{"compound": "C15 LaRh2", "method": "DFT-PBE", "density [g/cm³]": 10.04, "energy above the convex hull of competing phases [meV/atom]": -100, "cohesive energy [eV per atom]": 5.91, "density of states at the Fermi level [per eV per atom]": 0.45}
{"compound": "monoclinic As2Nb", "space_group": "C2/m", "experimental value": "density = 7.41 g/cm³ (monoclinic)", "method": "r2SCAN+rVV10", "density [g/cm³]": 7.45, "energy above the convex hull of competing phases [meV/atom]": -90, "cohesive energy [eV per atom]": 4.93, "density of states at the Fermi level [per eV per atom]": 0.07}
{"compound": "tetragonal B2CIr2La", "space_group": "I4/mmm", "method": "DFT (r2SCAN)", "density [g/cm³]": 11.74, "energy above the convex hull of competing phases [meV/atom]": 68, "cohesive energy [eV per atom]": 7.00, "density of states at the Fermi level [per eV per atom]": 0.37}
{"compound": "rhombohedral CaO6Sb2", "space_group": "R3", "system": "without spin polarization", "method": "DFT (r2SCAN)", "density [g/cm³]": 4.82, "cohesive energy [eV per atom]": 4.69}
{"compound": "tetragonal F6HgNaTl", "space_group": "I4mm", "method": "DFT (r2SCAN)", "density [g/cm³]": 7.36, "energy above the convex hull of competing phases [meV/atom]": 45, "cohesive energy [eV per atom]": 3.04}
{"compound": "orthorhombic NiY3", "space_group": "Cmcm", "system": "without spin polarization", "method": "DFT (r2SCAN)", "density [g/cm³]": 5.00, "cohesive energy [eV per atom]": 4.42, "density of states at the Fermi level [per eV per atom]": 1.301}
{"compound": "tetragonal BiNi2PbY2", "space_group": "P-4m2", "method": "DFT (r2SCAN)", "density [g/cm³]": 8.75, "energy above the convex hull of competing phases [meV/atom]": 22, "cohesive energy [eV per atom]": 4.39, "density of states at the Fermi level [per eV per atom]": 0.69}
{"compound": "tetragonal ClLuO", "space_group": "P4/nmm", "method": "DFT (r2SCAN)", "density [g/cm³]": 7.23, "energy above the convex hull of competing phases [meV/atom]": 69, "cohesive energy [eV per atom]": 6.14}
{"compound": "CsRbPb2F6", "space_group": "Pmc21", "method": "DFT (r2SCAN)", "density [g/cm³]": 5.81, "energy above the convex hull of competing phases [meV/atom]": 13, "cohesive energy [eV per atom]": 3.93}
{"compound": "rhombohedral S2Ta", "space_group": "R-3m", "experimental value": "S2Ta (hexagonal): density = 6.86 g/cm³ (298 K)", "method": "rev-vdW-DF2", "density [g/cm³]": 6.88, "density of states at the Fermi level [per eV per atom]": 0.492}
{"compound": "calcite LuBO3", "space_group": "R-3c", "experimental value": "LuBO3 (phase not stated): density = 6.9 g/cm³", "method": "DFT (r2SCAN)", "density [g/cm³]": 6.89, "energy above the convex hull of competing phases [meV/atom]": 13, "cohesive energy [eV per atom]": 7.13}
{"compound": "C15 LaPt2", "method": "DFT-PBE", "density [g/cm³]": 14.45, "energy above the convex hull of competing phases [meV/atom]": 2, "cohesive energy [eV per atom]": 6.17, "density of states at the Fermi level [per eV per atom]": 0.31}
{"compound": "Ac2O2Te", "space_group": "I4/mmm", "method": "DFT (r2SCAN)", "density [g/cm³]": 8.24, "energy above the convex hull of competing phases [meV/atom]": -241, "cohesive energy [eV per atom]": 6.28}
{"compound": "Hg2CdZnS4", "space_group": "P-4m2", "method": "r2SCAN+rVV10", "density [g/cm³]": 6.18, "energy above the convex hull of competing phases [meV/atom]": 37, "cohesive energy [eV per atom]": 2.62}
{"compound": "Ge4TeS3", "space_group": "R3", "method": "DFT (r2SCAN)", "density [g/cm³]": 4.28, "energy above the convex hull of competing phases [meV/atom]": 90, "cohesive energy [eV per atom]": 3.47}
{"compound": "Na2BeF4", "space_group": "Fd-3m", "experimental value": "Na2BeF4 (orthorhombic, Pnma): density = 2.47 g/cm³ (298 K)", "method": "DFT (r2SCAN)", "density [g/cm³]": 2.89, "energy above the convex hull of competing phases [meV/atom]": 63, "cohesive energy [eV per atom]": 4.54}
{"compound": "beta-Sn5Ti6", "method": "DFT-PBEsol", "density [g/cm³]": 7.09, "density of states at the Fermi level [per eV per atom]": 1.01}
{"compound": "HfAsS4", "space_group": "Pm", "method": "r2SCAN+rVV10", "density [g/cm³]": 4.62, "cohesive energy [eV per atom]": 4.53}
{"compound": "tetragonal HSeY", "space_group": "P4/nmm", "system": "without spin polarization", "method": "r2SCAN+rVV10", "density [g/cm³]": 5.60, "cohesive energy [eV per atom]": 4.72}
{"compound": "cubic AuPt4U", "space_group": "F-43m", "method": "DFT (r2SCAN)", "density [g/cm³]": 18.83, "energy above the convex hull of competing phases [meV/atom]": -78, "cohesive energy [eV per atom]": 5.95, "density of states at the Fermi level [per eV per atom]": 0.52}
{"compound": "LaCoBN", "space_group": "P4/nmm", "method": "DFT (r2SCAN)", "density [g/cm³]": 7.24, "energy above the convex hull of competing phases [meV/atom]": 21, "cohesive energy [eV per atom]": 5.88, "density of states at the Fermi level [per eV per atom]": 0.19}
{"compound": "B2 ScZn", "space_group": "Pm-3m", "method": "DFT (r2SCAN)", "density [g/cm³]": 4.96, "energy above the convex hull of competing phases [meV/atom]": -56, "cohesive energy [eV per atom]": 3.16, "density of states at the Fermi level [per eV per atom]": 0.75}
{"compound": "orthorhombic BaF2", "experimental value": "density = 5.409 g/cm³ (orthorhombic); BaF2 (Fm-3m): cohesive energy = 367.4 kcal/mol", "method": "DFT (r2SCAN)", "density [g/cm³]": 5.43, "energy above the convex hull of competing phases [meV/atom]": 20, "cohesive energy [eV per atom]": 5.43}
{"compound": "CsIrSn", "space_group": "P4/nmm", "method": "DFT-PBE", "density [g/cm³]": 5.90, "cohesive energy [eV per atom]": 3.83, "density of states at the Fermi level [per eV per atom]": 0.33}